Computed values

Q: What does RPBE on rescaled r2SCAN geometries give for an extra F atom in amorphous Ta75Si25 (mean over cells, without zero-point energy) (remark: not checked against measurements; for H in metallic glasses such barriers are mostly above the measured ones; a learned potential made the glass)?
A: The activation energy of permeation (per atom, from F2 gas) is -0.34 eV.

Q: What does optB88-vdW//rev-vdW-DF2 give for Al(iPr-amd)(C₂H₅)* → Al(C₂H₅)* + iPr-amd* on the Al-terminated NiAl(100) surface (iPr-amd: N,N'-diisopropylacetamidinate) (remark: the same calculation in rev-vdW-DF2 missed its lab check; DFT didn't follow the whole path)?
A: The activation barrier from the adsorbed reactant is 0.96 eV.

Q: What does r2SCAN+rVV10 give for antipolar orthorhombic (Pbca) Hf0.5Zr0.5O2 with Sr on 3.12% of the cation sites and compensating vacancies on 1.56% of the O sites (clamped to the polar phase's (111) plane at 0% biaxial strain, in its own lowest orientation, one quasi-random Zr16Hf15SrO63 cell)?
A: The volume per cation site is 33.71 Å³ and the mean in-plane stress (positive if tensile) is 1.1 GPa.

Q: What does DLPNO-CCSD(T)/CBS//B3LYP-D4 plus ωB97M-V/SMD solvation give for aqueous Si-B bond cleavage of SiF₃-BH₃⁻ (boron-doped silicon cluster model) by HF₂⁻ (3 additional explicit H₂O, etchant at 1 mol L⁻¹, associative reaction path) (remark: this method missed its lab check; continuum solvation is poor at so high a charge)?
A: The Gibbs energy barrier at 25 °C (largest rise from the reactants or any minimum reached first) is 111.7 kJ/mol and the log10 of the Eyring rate per bond in s⁻¹ (25 °C, 1 mol/L of etchant) is -6.8.

Q: What does LAK on r2SCAN geometries give for an O atom (bonded to 3 In and 1 Zn at 1.99 to 2.43 Å) in In-Zn-O in the amorphous phase (In:Zn at. ratio 1:2) (non-defective cell, melt-quench realization 7) (remark: such values missed their lab check; a learned potential made the glass)?
A: The quadrupole coupling C_Q of ¹⁷O is 2.84 MHz.

Task: estimate the TASK on r2SCAN geometries result for heavily N-doped Si₃Ge (P-4m2) with 0.521% substitution on the Si sublattice (1.9×10²⁰ cm⁻³) (ordered-alloy host, neutral dopant superlattice, 4 Si nearest neighbors, lattice fixed at the undoped r2SCAN value, Cs site, without SOC) (remark: not checked against measurements).
Answer: magnetic moment per dopant 1 μB, magnetic moment on N 0.05 μB and magnetic moment on N's neighbors 0.28 μB

Task: estimate the r2SCAN+rVV10 result for a metal-ferroelectric-metal stack of (111)-oriented Pca2_1 Hf₀.₅Zr₀.₅O₂ and Rh(111) electrodes at zero bias (6 cation planes thick, ordered alloy, fcc Rh strained to fit the film, abrupt single-domain model, polarization counted from cubic fluorite, with 1 O removed for each outermost cation at its top interface, polarized away from the top interface, at the interface that the polarization points away from) (remark: not checked against measurements).
Answer: areal density of contacts from the film's O to the electrode's Rh 2.2 per nm², shortest length of contacts from the film's O to the electrode's Rh 2.25 Å, mean length of contacts from the film's O to the electrode's Rh 2.25 Å, areal density of contacts from the film's Hf to the electrode's Rh 19.9 per nm², shortest length of contacts from the film's Hf to the electrode's Rh 2.49 Å and mean length of contacts from the film's Hf to the electrode's Rh 3.05 Å

Q: What does r2SCAN ΔSCF on r2SCAN+rVV10 geometries give for an F atom (bonded to Ta of the surface) of reacted CH3F (split into CH3 (on Ta) and F (on Ta)) on bare cubic TaN(100), distorted (coverage 0.65 per nm²) (remark: not checked against measurements; the thin slab distorts; the surface is metastable, as it has a lower form; the slab is probably too thin, so it may be 0.4 eV off; other products may be lower)?
A: The core-level F 1s binding-energy shift (relative to F bonded to C in gaseous CH3F, after adding the adsorbate-free surface's work function) is -5.24 eV, the initial-state part of the F 1s shift (relative to F bonded to C in gaseous CH3F, after adding the adsorbate-free surface's work function) is -1.39 eV and the final-state (screening) part of the F 1s shift (relative to F bonded to C in gaseous CH3F, after adding the adsorbate-free surface's work function) is -3.85 eV.

Task: estimate the hybrid DFT (HSE06) result for the oxygen interstitial (O_i) in the vicinity of the SiO₂–4H-SiC(112̄0) interface (d = 0.0 Å from interface 1 into a-SiO₂, bonding: 3 Si (q = +2), 2 Si (q = -2)) (remark: one site in one model; one charge is only metastable; the defect moves or rebonds away from this site; this method missed its lab check).
Answer: transition level above valence band of 4H-SiC (0/-1) 3.53 eV, transition level below conduction band of 4H-SiC (0/-1) -0.40 eV, transition level above valence band of amorphous SiO2 (0/-1) 5.94 eV and transition level below conduction band of amorphous SiO2 (0/-1) 1.53 eV

Task: estimate the HSE06 ΔSCF result for an O atom (bonded to 1 P at 1.63 Å and 1 Si at 1.65 Å with an angle of 153°; bonded to the added P; at the Si/SiO2 interface at the channel's lower face) at a Si dangling bond (backed by two Si and one O) with P in place of the Si (charge 0; 0.4 Å into the Si from the Si/SiO2 interface at the channel's lower face) in a stack of HfO₂/SiO₂ bilayer on (001) silicon (remark: atoms' shifts narrowly missed their lab check; one small model of the interface).
Answer: core-level O 1s binding-energy shift (relative to the mean line inside the amorphous SiO2 on the channel's upper face without the defect) -1.02 eV

Task: estimate the LAK on r2SCAN geometries result for a Zn atom (bonded to 3 O at 1.88 to 1.93 Å) in amorphous In-Ga-Zn-O (In:Ga:Zn = 3:1:1) (non-defective cell, melt-quench realization 6) (remark: such values missed their lab check; a learned potential made the glass).
Answer: quadrupole coupling C_Q of ⁶⁷Zn 51.9 MHz

Task: estimate the optB88-vdW//rev-vdW-DF2 result for adsorbed SiCl₂F₂ on the mixed Ru/Si-terminated (110) surface of CsCl-type RuSi with a precoverage of 12.3 F atoms per nm² (lateral cell area: 0.97 nm²) (remark: the same calculation in rev-vdW-DF2 missed its lab check on clean surfaces; the surface itself rearranges; the layer rearranges into a lower form than its reference; the layer has a lower arrangement that the search missed; may include a further rebuilding of the surface).
Answer: adsorption energy (negative if bound) -0.63 eV and change in adsorption energy from the clean surface (positive if weaker) -0.21 eV

Q: What does harmonic transition-state theory on RPBE//rev-vdW-DF2 give for the reaction Cu(P(CH3)3)(acac)* → Cu(P(CH3)3)* + acac* on Al-terminated θ-CuAl2(001) precovered with 2.7 CH3CH(CH2)CH3 per nm² (1.83 nm² cell, acac: acetylacetonate) (remark: the layer rearranges into a higher form than its reference, and a lower one may exist; the search may have missed a lower arrangement of the layer; no saddle, as the path falls straight to the products; may be too fast, as any rise to the separated fragments isn't counted)?
A: The log10 of the reaction probability per collision from the gas (300 °C, if the layer doesn't block it) is -7.7.

Q: What does DFT (r2SCAN) give for an O atom (bonded to 3 In; 1.51 Å from the defect) at interstitial H (charge +1; as a hydroxyl; nearest metals In at 2.6 Å, In at 2.6 Å, Zn at 2.7 Å, In at 2.8 Å and In at 3.3 Å) in amorphous In-Ga-Zn-O (In:Ga:Zn = 10:1:1) (remark: not checked against measurements; a learned potential made the glass; without the cell's charged background, about 0.2 eV higher per unit of positive charge; with the core hole its sign may differ)?
A: The initial-state O 1s binding-energy shift (relative to its element's mean in the defect-free film) is 0.14 eV and the initial-state O 1s binding-energy shift (relative to the same atom without the defect) is 0.60 eV.

Q: What does hybrid DFT (HSE06) give for bismuth at the aluminum position in Al₂MgO₄ spinel (remark: spin-orbit coupling matters here, and is left out; the host's gap may be too narrow)?
A: The transition level above valence band (0/-2) is 6.18 eV, the transition level below conduction band (0/-2) is 1.00 eV, the transition level above valence band (-2/-3) is 6.69 eV and the transition level below conduction band (-2/-3) is 0.50 eV.

Q: What does HSE06 on r2SCAN geometries give for a Ga atom (with a share of the trapped electrons; neighbours O at 1.87, 1.96 and 2.02 Å; nearest metal Ga at 2.53 Å; 5.79 Å from the defect) at interstitial H (charge -1; as a hydroxyl; nearest metals Ga at 2.5 Å, Ga at 2.5 Å, Ga at 2.7 Å, Ga at 2.9 Å and Ga at 3.1 Å) in Ga₂O₃ in the amorphous phase (remark: such values missed their lab check; a learned potential made the glass; metals trap two of the electrons; the sign means little, as η is near 1)?
A: The quadrupole coupling C_Q of ⁷¹Ga is -24.1 MHz and the field-gradient asymmetry η is 1.